Computed values

Zn2MoO4 (C2/c), -1.2% uniaxial strain along [010]
functional: HSE06
computed E<sub>g</sub> (direct): 1.116 eV

Cd2 S1 Se2 Zn1 (No. 36), -2.4% uniaxial strain along [100]
functional: HSE06
computed E<sub>g</sub> (direct): 1.915 eV
strain energy: 2.965 meV/atom
tension-positive uniaxial stress: -1.447 GPa